| Compound | Symmetry | System | Theory | Remark | Result |
|---|---|---|---|---|---|
| amorphous Hf2Si2O5N2 | - | reaction Hf-N + H2 → Hf-H + H-N of one molecule with one Hf-N bond, at one 2.05 Å bond picked for a low transition state, with the attacked Hf bonded to 4 O and 1 N, and the leaving N to 1 Si and 2 Hf at angles of 99° and 122° to the bond | r²SCAN+rVV10 | this method missed its lab check on reaction energies; a learned potential made the glass; other bonds change too; the search is unsure in glasses with a metal; the attacked bond doesn't fully break | energy of reaction from the separated gas molecule and glass, negative when energetically favored 0.04 eV |
| BiSbTe3 | P2/m | As_Sb, ordered alloy, chemical potentials referenced to the elemental phases | HSE06 | an unsure finite-size correction; not checked against measurements | midgap formation energy 0.51 eV; favoured charge state with the Fermi energy at the middle of the band gap 0.00 e; defect formation energy at the valence band maximum (q = 0) 0.51 eV |
| C on O's site with added H near the interface of amorphous Al2O3 on amorphous InGaZnO4 | - | 0.1 Å into the amorphous InGaZnO4 from interface 2 | TASK | one site in one model; a metastable level in HSE06; the glass itself may hold the carrier; the passivant doesn't stay bonded at the defect; its depth differs with its charge; the same calculation in HSE06 missed its lab check | (+1/0) charge transition level above the VBM of amorphous InGaZnO4 1.69 eV |
| half-monolayer O on Mo(110), (2×1) structure with O in threefold-coordinated hollow sites | - | one impact of a neutral 50 eV Ar atom, normally incident, aim offset 0.1 Å from the highest Mo atom, line passing O (1.1 Å above the top) at 1.77 Å and O (1.1 Å above the top) at 1.78 Å, slab 0 K, depth origin at the host's highest atom, increasing downward, negative above | r²SCAN molecular dynamics | one trajectory, not a mean | depth of the projectile at t = 27.6 fs -1.36 Å; depth of the projectile at t = 35.9 fs -1.84 Å; depth of the projectile at t = 43.8 fs -2.34 Å; depth of the projectile at t = 51.6 fs -2.84 Å; depth of the projectile at t = 67.3 fs -3.85 Å; depth of the projectile at t = 75.1 fs -4.35 Å |